{"compound": "PrMn2Ge2", "space_group": "I4/mmm", "method": "r²SCAN", "germanium 4p occupation number per atom": 3.3, "germanium 4p band centre (filled states only, Fermi level at zero) [eV]": -3.05}
{"compound": "Fe2NiRh5", "space_group": "I4/mmm, No. 139", "method": "r²SCAN", "magnetic moment [Bohr magnetons per atom]": 1.2}
{"compound": "AgBa2Ga4Si3", "space_group": "P-4m2, No. 115", "method": "r²SCAN", "mean atoms-in-molecules (AIM) charge on Ba [e]": 1.23, "mean atoms-in-molecules (AIM) charge on Ag [e]": -0.53, "mean atoms-in-molecules (AIM) charge on Ga [e]": -0.03, "mean atoms-in-molecules (AIM) charge on Si [e]": -0.60}
{"compound": "PtS4Se3Y8", "space_group": "R-3m, No. 166", "method": "HSE", "calculated Eg (with SOC) [eV]": 0.00}
{"compound": "Y2Ru2Al", "space_group": "Immm", "method": "r²SCAN", "G [GPa]": 33.7, "Young modulus [GPa]": 92.0, "negative ratio of transverse to axial strain": 0.36, "calculated density [g/cm^3]": 6.75, "incompressibility K [GPa]": 111, "universal anisotropy index A^U": 0.92}
{"compound": "In4N12P6S", "space_group": "Cm, No. 8", "method": "r²SCAN", "me*[001] [m_0]": 0.97, "effective mass of electrons along the crystallographic b axis [m_0]": 1.6, "electron effective mass perpendicular to the bc plane [m_0]": 2.4}
{"compound": "Ba2ClCrO3", "space_group": "P4/nmm, No. 129", "method": "r2SCAN with spin–orbit coupling", "orbital magnetic moment of chromium with spins along c [μ_B]": -0.027, "Cr orbital magnetic moment (spin quantization axis along a) [μ_B]": -0.027}
{"compound": "Mg3V2O8", "space_group": "R-3m", "method": "r²SCAN", "G [GPa]": 70.8, "Young modulus [GPa]": 179, "negative ratio of transverse to axial strain": 0.26, "calculated density [g/cm^3]": 3.53, "incompressibility K [GPa]": 125, "universal anisotropy index A^U": 0.08, "measured": "Mg3V2O8 (orthorhombic, Cmce): density 3.473 g/cm³ (calculated from unit cell, X-ray)"}
{"compound": "Pd8SeZn2", "space_group": "Immm, No. 71", "method": "r²SCAN", "average volume per atom [A^3/atom]": 15}
{"compound": "CuIrS2", "space_group": "P2/m", "method": "r²SCAN", "formation energy per atom [eV/atom]": -0.3}
{"compound": "La2O13Te5", "space_group": "P-1, No. 2", "method": "r2SCAN with spin–orbit coupling", "r2SCAN band gap with spin-orbit coupling [eV]": 3.54}
{"compound": "MnS14Si2Y6", "space_group": "P3, No. 143", "method": "r²SCAN", "15 component of the elastic stiffness tensor in Voigt notation [GPa]": -1.5}
{"compound": "Mo3S4Te2", "space_group": "P3m1, No. 156", "method": "HSE", "calculated Eg (with SOC) [eV]": 0.00}
{"compound": "CaMnSn", "space_group": "P4/nmm, No. 129", "method": "r²SCAN", "average electron effective mass [m_0]": 0.64}
{"compound": "Br8Cs3SrTl3", "space_group": "R-3m, No. 166", "method": "r2SCAN+rVV10", "distance between the nearest strontium and bromine atoms [Å]": 3.05, "distance between the nearest thallium and bromine atoms [Å]": 3.32, "distance between the nearest cesium and bromine atoms [Å]": 3.56}
{"compound": "Al(IO3)3", "space_group": "P63", "method": "r²SCAN", "calculated min. direct gap (incl. SOC) [eV]": 4.00}
{"compound": "GdPtGe", "space_group": "Pnma", "method": "r²SCAN", "44 component of the elastic stiffness tensor in Voigt notation [GPa]": 70.9, "55 component of the elastic stiffness tensor in Voigt notation [GPa]": 60.7, "66 component of the elastic stiffness tensor in Voigt notation [GPa]": 46.6}
{"compound": "GaNi4Y", "space_group": "Cmmm, No. 65", "method": "r²SCAN", "absorption cross section per unit volume of a small sphere in water from 400 to 700 nm [μm²/μm³]": 20, "absorption cross section per unit volume of a small sphere in water from 700 to 1350 nm [μm²/μm³]": 4.4}
{"compound": "CrPZr", "space_group": "Pnma, No. 62", "method": "r²SCAN", "highest spin moment in any atom-centred sphere [μ_B]": 2.60, "energy difference E_non-AM − EAM between the most stable non-altermagnetic and altermagnetic orders [meV per magnetic atom]": -223}
{"compound": "Ag2Te2Se3", "space_group": "P-1", "method": "r2SCAN+rVV10", "selenium 4p occupation number per atom": 4.5, "selenium 4p band centre (filled states only, Fermi level at zero) [eV]": -3.58}
{"compound": "C18H12Br2MnN6", "space_group": "P-1", "method": "r2SCAN+rVV10", "energy above the convex hull [meV atom⁻¹]": 218, "cohesive energy [eV/atom]": 5.24, "calculated density [g/cm^3]": 1.96}
{"compound": "Cu15Nb2V3S20", "space_group": "P-42m", "method": "r²SCAN", "band-gap shift per unit pressure [meV/GPa]": 16.9, "calculated volumetric deformation potential of the energy gap [eV]": -0.76, "incompressibility K [GPa]": 45.1}
{"compound": "C17H18N2OS", "space_group": "P-1, No. 2", "method": "r2SCAN+rVV10", "hole mass 6° off [110] [m_0]": 14}
{"compound": "Ga2HfNi9", "space_group": "P4/mmm, No. 123", "method": "r²SCAN", "calculated Eg (with SOC) [eV]": 0.00}
{"compound": "Rh4SiSn3", "space_group": "Pm, No. 6", "method": "r²SCAN", "N(EF) including spin-orbit coupling [per eV per atom]": 0.39}
{"compound": "B6CHf7N2", "space_group": "Cmmm, No. 65", "method": "r²SCAN", "unscreened Drude plasma energy [eV]": 3.45, "unscreened plasma energy (minimum over polarisation directions) [eV]": 1.87, "lowest plasmon frequency [eV]": 21.82, "solar absorptivity of the opaque material [%]": 46, "VLT (10 nm film) [%]": 26, "spectral width of the indefinite-permittivity range [eV]": 0.00}
{"compound": "Ba2Ge4IrRh3", "space_group": "P-4m2, No. 115", "method": "r²SCAN", "lightness in the CIE L*a*b* color space": 72, "a* (CIELAB colour)": 4, "CIE b*": 2, "C* value in CIELAB color space": 5}
{"compound": "GeLiO4Rh", "space_group": "Imma, No. 74", "method": "r2SCAN with spin–orbit coupling", "r2SCAN band gap with spin-orbit coupling [eV]": 2.10}
{"compound": "Ac4F2O2Se3", "space_group": "P-3m1, No. 164", "method": "r²SCAN", "actinium 6d occupation number per atom": 1.3, "VBM-referenced center of mass of the occupied Ac 6d partial DOS [eV]": -2.50, "actinium 5f occupation number per atom": 0.4, "VBM-referenced center of mass of the occupied Ac 5f partial DOS [eV]": -2.17, "oxygen 2p occupation number per atom": 4.7, "VBM-referenced center of mass of the occupied O 2p partial DOS [eV]": -2.00}
{"compound": "IrSi3Sm", "space_group": "I4mm, No. 107", "method": "r²SCAN", "samarium 5d occupation number per atom": 2.3, "samarium 5d band centre (filled states only, Fermi level at zero) [eV]": -3.48, "iridium 5d occupation number per atom": 8.1, "iridium 5d band centre (filled states only, Fermi level at zero) [eV]": -4.04, "silicon 3p occupation number per atom": 2.7, "silicon 3p band centre (filled states only, Fermi level at zero) [eV]": -4.38}
{"compound": "K4NaCuO2Se", "space_group": "P4/mmm", "method": "r2SCAN+rVV10", "magnitude of the Na quadrupole coupling constant [MHz]": 10.0, "position of the highest-frequency peak in the sodium NQR spectrum [MHz]": 5.02, "Vzz at the Cu nucleus [×10²¹ V/m²]": -9.96, "asymmetry parameter of the electric field gradient at Cu": 0.00, "magnitude of the Cu quadrupole coupling constant [MHz]": 53.0, "position of the highest-frequency peak in the copper NQR spectrum [MHz]": 26.5}
{"compound": "La2Rh2Zn15", "space_group": "R-3m, No. 166", "method": "r²SCAN", "average Bader volume of La [Å^3]": 22.0, "average Bader volume of Rh [Å^3]": 18.5, "average Bader volume of Zn [Å^3]": 15.1}